Computed values

Task: estimate the r²SCAN result for a single interstitial Pd atom in a-Si3N4 (q = +2, average of the lowest-energy sites of the cells) (remark: a learned potential made the glass; the guest binds to a flaw of the glass in some cells).
Answer: Bader charge of Pd 0.64 e and net spin moment 0.0 μB

Q: What does transition-state theory on HSE06-D3(BJ)//r²SCAN+rVV10 give for the etch step (*Si)3Si• + C2F6(g) → (*Si)3SiF + CF3(CF2)(g) (the dangling bond taking F from C2F6) on Si(111) with a monolayer of H (one on each outermost Si atom) (cell area 1.15 nm²) (remark: this method missed its lab check on barriers; semilocal DFT tends to lower or remove radicals' barriers)?
A: The log10 of the rate of crossing the barrier in s⁻¹ (from the gas at 1 Torr, per free site, 25 °C) is -18.1, the log10 of the rate of crossing the barrier in s⁻¹ (from the gas at 1 Torr, per free site, 250 °C) is -9.3, the log10 of the rate of crossing the barrier in s⁻¹ (from the gas at 1 Torr, per free site, 600 °C) is -4.4, the log10 of the rate constant of crossing the barrier in s⁻¹ (from the adsorbed state, 25 °C) is -9.0 and the log10 of the rate constant of crossing the barrier in s⁻¹ (from the adsorbed state, 250 °C) is 0.4.

Task: estimate the HSE06 result for a Mn_Ti center in antiferrodistortive strontium titanate (charge -2, spin 5/2, about Ci symmetry, nucleus: Mn with 6 O at 2.08 to 2.09 Å, part of the defect and with the most spin) (remark: transition-metal guests' couplings missed their lab check; some of the distortion may be the host's own; the orbital term is left out, and may be large).
Answer: isotropic ⁵⁵Mn hyperfine coupling a -157 MHz and axial ⁵⁵Mn hyperfine coupling b (A∥ = a + 2b) 0.29 MHz

Task: estimate the harmonic transition-state theory on optB88-vdW//rev-vdW-DF2 result for the reaction Cu(hfac)(vtms)* → Cu(CF3C(O)CC(CF3)O)(vtms)* + H* on Al/Cu-terminated θ-CuAl2(101) (hfac: hexafluoroacetylacetonate, vtms: vinyltrimethylsilane, SiC5H12) (remark: the same calculation in rev-vdW-DF2 missed its lab check on barriers; a much lower path may exist).
Answer: log10 of the forward rate constant in s⁻¹ (200 °C) -4.7, log10 of the forward rate constant in s⁻¹ (300 °C) -1.5, log10 of the forward rate constant in s⁻¹ (400 °C) 0.7 and log10 of the reaction probability per collision from the gas (300 °C) 0.0

Q: What does r²SCAN give for an O atom (bonded to 1 In and 2 Ga; 2.22 Å from the defect) at an O vacancy holding one H (charge -1; as H on metal; the missing O was bonded to 2 In and 2 Ga; nearest metals In at 1.8 Å, Ga at 2.0 Å, In at 2.1 Å, Ga at 2.5 Å and Ga at 3.7 Å) in amorphous ternary oxide containing indium and gallium in a mole ratio of 1 to 2 (remark: not checked against measurements; a learned potential made the glass; metals trap two of the electrons, and in HSE06 such forms are almost never as stable as charge +1; without the cell's charged background, about 0.2 eV higher per unit of positive charge; with the core hole its sign may differ)?
A: The initial-state O 1s binding-energy shift (relative to its element's mean in the defect-free film) is -0.12 eV and the initial-state O 1s binding-energy shift (relative to the same atom without the defect) is -0.09 eV.

Q: What does r²SCAN give for an In atom (with a share of the trapped electrons; neighbours O at 2.14, 2.21, 2.33 and 2.36 Å; nearest metal Ga at 2.86 Å; 1.87 Å from the defect) at an O vacancy holding one H (charge -1; as H on metal; the missing O was bonded to 2 In and 1 Ga; nearest metals In at 1.9 Å, Ga at 1.9 Å, In at 2.4 Å, Zn at 2.6 Å and Zn at 3.3 Å) in amorphous multicomponent oxide with In, Ga and Zn cations in a mole ratio of 2:1:3 (remark: such values missed their lab check, which had only other elements; a learned potential made the glass; it may ionize in a larger cell; metals trap two of the electrons, and in HSE06 such forms are almost never as stable as charge +1; the sign means little, as η is near 1)?
A: The quadrupole coupling C_Q of ¹¹⁵In is -240 MHz and the field-gradient asymmetry η is 0.96.

Q: What does DD-PBE0 give for H_i defect in amorphous In-Ga-Sn oxide, cation ratio In:Ga:Sn = 4:1:1 (remark: a learned potential made the glass; not checked against measurements; in r2SCAN it would probably ionise first at most sites)?
A: The standard deviation over sites of the lowest single-hop barrier (charge -1, H moves among the metals) is 0.40 eV.

Task: estimate the r²SCAN+rVV10 result for the band of the antisymmetric C-H stretch of CH3 bonded to O (2 modes per cell) at the reacting site after the step O-H* + SiMe3(OMe) → O-SiMe2(OMe)* + CH4 on OH-terminated α-cristobalite SiO2(101) with 4.9 single Si-OH groups per nm² (1.6 nm² surface cell) (remark: such values missed their lab check in r2SCAN+rVV10; the product may have lower forms).
Answer: harmonic wavenumber (intensity-weighted mean) 3095 cm-1, anharmonic wavenumber (Morse estimate) 2966 cm-1 and harmonic wavenumber with D in place of H 2300 cm-1

Q: What does rev-vdW-DF2 give for Nb substituting for one Mo atom at a depth of 4.6 Å in Si-terminated hexagonal MoSi2(10-11) (remark: this method missed its lab check on pure metals)?
A: The substitution energy (Nb taken from solid Nb, Mo returned to solid Mo) is -0.19 eV.

Q: What does HISS give for Va_O–Mg_In in bixbyite indium oxide in Ia-3 (In site with O coordination number 6 and average bond distance 2.19 Å, supercell moment 1 μB for charge +2, 0 μB for charge +1, metastable atomic arrangement for charge +1) (remark: such values missed their lab check)?
A: The effective phonon energy (charge +2, along the +2/+1 configuration coordinate) is 29 meV, the relaxation energy (charge +1, from the geometry of charge +2) is 1.57 eV, the Huang Rhys factor (charge +1, from the geometry of charge +2) is 39, the effective phonon energy (charge +1, along the +2/+1 configuration coordinate) is 37 meV and the emission width at 0 K (electron capture at charge +2) is 0.56 eV.

Q: What does HSE06 give for a K_Ga center in beta-gallium oxide (Ga site with O coordination number 4 and average bond distance 1.84 Å, supercell moment 4 μB for charge +2, 3 μB for charge +1, metastable atomic arrangement for charge +1) (remark: the same atoms are lower as another defect; the spin is unsure; such values missed their lab check)?
A: The effective phonon energy (charge +2, along the +2/+1 configuration coordinate) is 31 meV, the relaxation energy (charge +1, from the geometry of charge +2) is 1.23 eV, the Huang Rhys factor (charge +1, from the geometry of charge +2) is 30, the effective phonon energy (charge +1, along the +2/+1 configuration coordinate) is 35 meV and the emission width at 0 K (electron capture at charge +2) is 0.54 eV.

Task: estimate the harmonic transition-state theory on r²SCAN+rVV10//rev-vdW-DF2 result for surface Al(C2H5)3 splitting into Al(C2H5)2 and C2H5, all adsorbed, on Al/Co-terminated CoAl(110) precovered with 2.2 CH2CHCH2 per nm² (supercell area of 0.91 nm²) (remark: the same calculation in rev-vdW-DF2 missed its lab check on clean surfaces' barriers; no saddle, as the path falls straight to the products; the slab's lower magnetic state isn't used; may be too fast, as any rise to the separated fragments isn't counted).
Answer: log10 of the reaction probability per collision from the gas (300 °C, if the layer doesn't block it) 0.0